Calculated properties

the aqueous cleavage of the Ge-H bond of GeH(GeH3)F-H (a cluster model of germanium) by OH⁻, 3 further explicit waters, etchant at 1 mol/L, associative path by ωB97M-V/C-PCM//B3LYP-D4 (remark: this method missed its lab check; no saddle was found, so a constrained structure stands in for it) → ΔG<sub>TS2</sub> relative to the free reactants (Ge-H breaking, T = 25 °C) 87.3 kJ/mol
aqueous reaction of water with the GaAs model cluster Ga(OH)<sub>2</sub>(H<sub>2</sub>O)-AsH<sub>2</sub> that breaks the Ga–As bond, hydrolysis in pure H₂O, 4 explicit waters in addition to the reactants by ωB97M-V/C-PCM//B3LYP-D4 (remark: this method missed its lab check; in ωB97M-V/SMD it lies below a neighboring minimum, so is no barrier from that side; includes the metal's uptake of water; the metal may hold too few waters) → ΔG<sub>TS2</sub> relative to the free reactants (Ga-As breaking, T = 25 °C) 28.5 kJ/mol
aqueous Si(OH)<sub>3</sub>-F + H2O reaction (Si–F cleavage assisted by H<sub>3</sub>PO<sub>4</sub>), 3 added explicit waters, c(etchant) = 1 mol/L, along the associative path by r2SCAN-D4/SMD//B3LYP-D4 (remark: this method missed its lab check; in ωB97M-V/SMD it lies below a neighboring minimum, so is no barrier from that side) → relative Gibbs energy of TS2 (hydrogen transfer, 25 °C, separated reactants as zero) 40.8 kJ/mol
Si–O bond cleavage in the silicon oxynitride cluster model SiF<sub>3</sub>-OSi(NH<sub>2</sub>)<sub>3</sub> by OH⁻ in aqueous solution, 3 added explicit waters, c(etchant) = 1 mol/L, along the associative path by ωB97M-V/SMD//B3LYP-D4 (remark: this method missed its lab check; in ωB97M-V/SMD it lies below a neighboring minimum, so is no barrier from that side) → free energy of the second transition state (2 hydrogen transfers) with respect to the isolated reactants at 25 °C 15.4 kJ/mol, TS3 free energy referenced to the free reactants (Si-O bond making, 25 °C) -35.4 kJ/mol, free energy of the H-transfer transition state TS4 relative to the isolated reactants at 25 °C -41.4 kJ/mol
the aqueous cleavage of the Si-N bond of Si(NH2)2-NH in the ring Si(NH2)2NH(SiH2NH) (a cluster model of silicon nitride) by H3PO4, 3 further explicit waters, etchant at 1 mol/L, associative path by ωB97M-V/C-PCM//B3LYP-D4 (remark: this method missed its lab check; in ωB97M-V/SMD it lies below a neighboring minimum, so is no barrier from that side) → free energy of the second transition state (2 hydrogen transfers) with respect to the isolated reactants at 25 °C -31.4 kJ/mol
H<sub>3</sub>O⁺-assisted hydrolytic Si–C bond rupture in aqueous medium (Si(CH<sub>2</sub>SiH<sub>3</sub>)<sub>2</sub>(OH)-CH<sub>2</sub>SiH<sub>3</sub> cluster for SiC or SiCO), reactants plus 3 explicit H2O, etchant conc. 1 M, dissociative mechanism by PBE0-D3(BJ)/SMD//B3LYP-D4 (remark: this method missed its lab check; in ωB97M-V/SMD it lies below a neighboring minimum, so is no barrier from that side; probably too high, as the hydronium must stay beside the bond) → Gibbs free energy change ΔG on going from the separated reactants to the second TS (Si–C scission and hydrogen transfer) at 25 °C 125.4 kJ/mol, ΔG‡ for H transfer via TS3 measured from the separated reactants at 25 °C 106.9 kJ/mol
the aqueous cleavage of the P-F bond of [PH(O)2-F]⁻ by acid hydrolysis with H3O⁺, 3 further explicit waters, etchant at 1 mol/L, associative path by PBE0-D3(BJ)/SMD//B3LYP-D4 (remark: this method missed its lab check; in ωB97M-V/SMD it lies below a neighboring minimum, so is no barrier from that side; probably too high, as the hydronium must stay beside the bond) → relative Gibbs energy of TS2 (hydrogen transfer, 25 °C, separated reactants as zero) 71.5 kJ/mol
the aqueous oxidation of the Ga-P bond of GaCl2(H2O)-PH2 (a cluster model of GaP) by H2O2, 3 further explicit waters, etchant at 1 mol/L, multistep oxidation by LC-ωPBE-D3(BJ)/SMD//B3LYP-D4 (remark: this method missed its lab check; in ωB97M-V/SMD it lies below a neighboring minimum, so is no barrier from that side; includes the metal's uptake of water; the metal may hold too few waters) → relative Gibbs energy of TS2 (hydrogen transfer, 25 °C, separated reactants as zero) -335.7 kJ/mol
reaction of the silicon oxynitride model cluster Si(OSiH<sub>3</sub>)(NH<sub>2</sub>)<sub>2</sub>-NHSiH<sub>3</sub> with HF and H<sub>3</sub>O⁺ in water to break the Si–N bond, reactants plus 3 explicit H2O, preformed etchant complex conc. 1 M, associative mechanism by LC-ωPBE-D3(BJ)/SMD//B3LYP-D4 (remark: this method missed its lab check; in ωB97M-V/SMD it lies below a neighboring minimum, so is no barrier from that side) → free energy of the second transition state (2 hydrogen transfers) with respect to the isolated reactants at 25 °C -55.9 kJ/mol, free energy of the H-transfer transition state TS4 relative to the isolated reactants at 25 °C -82.7 kJ/mol
aqueous-phase scission of the silicon–germanium bond in SiH<sub>2</sub>(GeH<sub>3</sub>)-GeH<sub>3</sub> (a molecular model for SiGe) by the F⁻ ion, 3 added explicit waters, c(etchant) = 1 mol/L, along the associative path by DLPNO-CCSD(T)/CBS//B3LYP-D4 plus ωB97M-V/SMD solvation (remark: this method missed its lab check; no saddle was found, so a constrained structure stands in for it) → ΔG<sub>TS2</sub> relative to the free reactants (Si-Ge breaking, T = 25 °C) 76.9 kJ/mol, TS3 free energy referenced to the free reactants (Si-O bond making, 25 °C) 77.8 kJ/mol
the aqueous cleavage of the Si-O bond of Si(OH)3-OSiH3 (a cluster model of SiO2) by water (helped by HF), 3 further explicit waters, etchant at 1 mol/L, associative path by ωB97M-V/C-PCM//B3LYP-D4 (remark: this method missed its lab check; in ωB97M-V/SMD it lies below a neighboring minimum, so is no barrier from that side) → relative Gibbs energy of TS2 (hydrogen transfer, 25 °C, separated reactants as zero) 82.1 kJ/mol, ΔG‡ for H transfer via TS3 measured from the separated reactants at 25 °C 89.0 kJ/mol, ΔG(isolated reactants → Si–O cleavage TS4) at 25 °C 78.2 kJ/mol
Si(NHSiH<sub>3</sub>)F<sub>2</sub>-NHSiH<sub>3</sub> + HF reaction in water (Si–N bond breaking, silicon nitride cluster model), 3 added explicit waters, c(etchant) = 1 mol/L, along the associative path by ωB97M-V/C-PCM//B3LYP-D4 (remark: this method missed its lab check; in ωB97M-V/SMD it lies below a neighboring minimum, so is no barrier from that side) → relative Gibbs energy of TS2 (hydrogen transfer, 25 °C, separated reactants as zero) 20.2 kJ/mol